DFT results

amorphous La53Ti47 oxide
functional: r2SCAN+rVV10
remark: a learned potential made the glass
mass per unit volume: 5.315 g/cc
Young's modulus: 95.4 GPa
⟨CN_cation⟩: 6.38
average distance between bonded atoms: 2.273 Å
energy of formation: -3.61 eV per atom

amorphous Ge21Sn6Te38Se35
functional: r2SCAN+rVV10
remark: a learned potential made the glass
mass per unit volume: 4.948 g/cc
Young's modulus: 18.0 GPa
mean coordination number: 2.59
average distance between bonded atoms: 2.575 Å
energy of formation: -0.0902 eV per atom

a-Zn₀.₅₈Ga₀.₂₄Si₀.₁₈O₁.₃
functional: r2SCAN+rVV10
remark: a learned potential made the glass
mass per unit volume: 4.690 g/cc
Young's modulus: 84.4 GPa
⟨CN_cation⟩: 4.23
average distance between bonded atoms: 1.901 Å
energy of formation: -2.00 eV per atom

a-Al₀.₈₅Zr₀.₁₅O₁.₅₇₅
functional: r2SCAN+rVV10
remark: a learned potential made the glass
mass per unit volume: 3.691 g/cc
Young's modulus: 159 GPa
⟨CN_cation⟩: 4.97
average distance between bonded atoms: 1.878 Å
energy of formation: -3.30 eV per atom

a-Ta₀.₈₂Zr₀.₁Si₀.₀₈O₂.₄₁
functional: r2SCAN+rVV10
remark: a learned potential made the glass
mass per unit volume: 6.864 g/cc
Young's modulus: 84.2 GPa
⟨CN_cation⟩: 5.40
average distance between bonded atoms: 1.943 Å
energy of formation: -3.07 eV per atom

a-HfAlOxNy (Hf:Al = 89:11, O:N = 75:25)
functional: r2SCAN+rVV10
remark: a learned potential made the glass
mass per unit volume: 9.422 g/cc
Young's modulus: 175 GPa
⟨CN_cation⟩: 6.05
average distance between bonded atoms: 2.107 Å
energy of formation: -3.15 eV per atom

B₁₀Co₁₈Fe₅₄Ta₁₈ amorphous alloy
functional: DFT (r2SCAN)
remark: a learned potential made the glass
mass per unit volume: 10.17 g/cc
mean coordination number: 12.4
average distance between bonded atoms: 2.593 Å
energy of formation: 0.0601 eV per atom

B₁₃Fe₈₀W₇ amorphous alloy
functional: DFT (r2SCAN)
remark: a learned potential made the glass
mass per unit volume: 8.605 g/cc
mean coordination number: 12.4
average distance between bonded atoms: 2.540 Å
energy of formation: 0.121 eV per atom

a-Bi₀.₆₉Al₀.₃₁O₁.₅
functional: r2SCAN+rVV10
remark: a learned potential made the glass
mass per unit volume: 7.271 g/cc
Young's modulus: 54.5 GPa
⟨CN_cation⟩: 4.78
average distance between bonded atoms: 2.151 Å
energy of formation: -1.88 eV per atom

a-HfAlOxNy (Hf:Al = 57:43, O:N = 75:25)
functional: r2SCAN+rVV10
remark: a learned potential made the glass
mass per unit volume: 7.370 g/cc
Young's modulus: 154 GPa
⟨CN_cation⟩: 5.34
average distance between bonded atoms: 2.017 Å
energy of formation: -2.97 eV per atom

a-As₂₈Ge₃₃S₁₆Se₂₃
functional: r2SCAN+rVV10
remark: a learned potential made the glass
mass per unit volume: 4.305 g/cc
Young's modulus: 29.1 GPa
mean coordination number: 2.94
average distance between bonded atoms: 2.409 Å
energy of formation: -0.0836 eV per atom

B₂₁Co₇₉ amorphous alloy
functional: DFT (r2SCAN)
remark: a learned potential made the glass
mass per unit volume: 8.355 g/cc
mean coordination number: 12.2
average distance between bonded atoms: 2.396 Å
energy of formation: 0.0334 eV per atom

a-In₀.₉₅Si₀.₀₅O₁.₅₂₅
functional: r2SCAN+rVV10
remark: a learned potential made the glass
mass per unit volume: 6.649 g/cc
Young's modulus: 111 GPa
⟨CN_cation⟩: 5.55
average distance between bonded atoms: 2.143 Å
energy of formation: -1.85 eV per atom

a-Ti₀.₂₉Bi₀.₂₁La₀.₁₉Te₀.₃₁O₁.₈
functional: r2SCAN+rVV10
remark: a learned potential made the glass
mass per unit volume: 5.914 g/cc
Young's modulus: 58.9 GPa
⟨CN_cation⟩: 5.44
average distance between bonded atoms: 2.184 Å
energy of formation: -2.33 eV per atom

a-Al₀.₅₇Hf₀.₃₇Ta₀.₀₆O₁.₇₄₅
functional: r2SCAN+rVV10
remark: a learned potential made the glass
mass per unit volume: 6.238 g/cc
Young's modulus: 141 GPa
⟨CN_cation⟩: 5.27
average distance between bonded atoms: 1.947 Å
energy of formation: -3.39 eV per atom

B₁₈Co₁₉Fe₆₃ amorphous alloy
functional: DFT (r2SCAN)
remark: a learned potential made the glass
mass per unit volume: 7.611 g/cc
mean coordination number: 12.3
average distance between bonded atoms: 2.469 Å
energy of formation: 0.0210 eV per atom

a-P₁₃Se₈₇
functional: r2SCAN+rVV10
remark: a learned potential made the glass
mass per unit volume: 4.009 g/cc
Young's modulus: 12.6 GPa
mean coordination number: 2.13
average distance between bonded atoms: 2.331 Å
energy of formation: 0.0792 eV per atom

amorphous B63Ca37 oxide
functional: r2SCAN+rVV10
remark: a learned potential made the glass
mass per unit volume: 2.600 g/cc
Young's modulus: 57.8 GPa
⟨CN_cation⟩: 4.43
average distance between bonded atoms: 1.945 Å
energy of formation: -2.89 eV per atom

a-Sn₀.₆₇In₀.₃₃O₁.₈₃₅
functional: r2SCAN+rVV10
remark: a learned potential made the glass
mass per unit volume: 6.655 g/cc
Young's modulus: 115 GPa
⟨CN_cation⟩: 5.83
average distance between bonded atoms: 2.098 Å
energy of formation: -1.76 eV per atom

a-Al₀.₅₃Nb₀.₃₆Si₀.₁₁O₁.₉₁₅
functional: r2SCAN+rVV10
remark: a learned potential made the glass
mass per unit volume: 3.713 g/cc
Young's modulus: 113 GPa
⟨CN_cation⟩: 4.91
average distance between bonded atoms: 1.862 Å
energy of formation: -3.03 eV per atom

amorphous Si51P23Al21B5 oxide
functional: r2SCAN+rVV10
remark: a learned potential made the glass
mass per unit volume: 2.324 g/cc
Young's modulus: 66.7 GPa
⟨CN_cation⟩: 4.03
average distance between bonded atoms: 1.627 Å
energy of formation: -2.81 eV per atom

a-HfSiSrOxNy (Hf:Si:Sr = 58:30:12, O:N = 57:43)
functional: r2SCAN+rVV10
remark: a learned potential made the glass
mass per unit volume: 7.277 g/cc
Young's modulus: 126 GPa
⟨CN_cation⟩: 5.41
average distance between bonded atoms: 2.112 Å
energy of formation: -2.58 eV per atom

a-In₀.₆Ge₀.₂₈Sn₀.₁₂O₁.₇
functional: r2SCAN+rVV10
remark: a learned potential made the glass
mass per unit volume: 6.223 g/cc
Young's modulus: 101 GPa
⟨CN_cation⟩: 5.43
average distance between bonded atoms: 2.064 Å
energy of formation: -1.78 eV per atom

amorphous Zr50Ti35Ba15 oxide
functional: r2SCAN+rVV10
remark: a learned potential made the glass
mass per unit volume: 4.900 g/cc
Young's modulus: 99.3 GPa
⟨CN_cation⟩: 6.32
average distance between bonded atoms: 2.200 Å
energy of formation: -3.52 eV per atom

a-Zn₀.₃₅Sn₀.₃In₀.₂Si₀.₁₅O₁.₅₅
functional: r2SCAN+rVV10
remark: a learned potential made the glass
mass per unit volume: 5.657 g/cc
Young's modulus: 103 GPa
⟨CN_cation⟩: 5.01
average distance between bonded atoms: 2.012 Å
energy of formation: -1.91 eV per atom

a-HfLaOxNy (Hf:La = 68:32, O:N = 73:27)
functional: r2SCAN+rVV10
remark: a learned potential made the glass
mass per unit volume: 8.355 g/cc
Young's modulus: 117 GPa
⟨CN_cation⟩: 6.08
average distance between bonded atoms: 2.250 Å
energy of formation: -3.15 eV per atom

amorphous In70Zn18Sn12 oxide
functional: r2SCAN+rVV10
remark: a learned potential made the glass
mass per unit volume: 6.727 g/cc
Young's modulus: 109 GPa
⟨CN_cation⟩: 5.47
average distance between bonded atoms: 2.127 Å
energy of formation: -1.75 eV per atom

amorphous Hf49Mg25Zr14Nb12 oxide
functional: r2SCAN+rVV10
remark: a learned potential made the glass
mass per unit volume: 6.996 g/cc
Young's modulus: 132 GPa
⟨CN_cation⟩: 6.00
average distance between bonded atoms: 2.077 Å
energy of formation: -3.45 eV per atom

Co₁₅Fe₇₃Ta₁₂ amorphous alloy
functional: DFT (r2SCAN)
remark: a learned potential made the glass
mass per unit volume: 9.441 g/cc
mean coordination number: 12.8
average distance between bonded atoms: 2.632 Å
energy of formation: 0.101 eV per atom

Fe₅₄Ni₃₄P₁₂ amorphous alloy
functional: DFT (r2SCAN)
remark: a learned potential made the glass
mass per unit volume: 7.719 g/cc
mean coordination number: 12.3
average distance between bonded atoms: 2.530 Å
energy of formation: -0.0738 eV per atom

a-Hf₀.₅₈Al₀.₂₂Zr₀.₂O₁.₈₉
functional: r2SCAN+rVV10
remark: a learned potential made the glass
mass per unit volume: 7.623 g/cc
Young's modulus: 150 GPa
⟨CN_cation⟩: 6.11
average distance between bonded atoms: 2.066 Å
energy of formation: -3.62 eV per atom

a-As₁₇Ge₅₀S₂₁Se₁₂
functional: r2SCAN+rVV10
remark: a learned potential made the glass
mass per unit volume: 4.458 g/cc
Young's modulus: 44.0 GPa
mean coordination number: 3.17
average distance between bonded atoms: 2.426 Å
energy of formation: -0.0529 eV per atom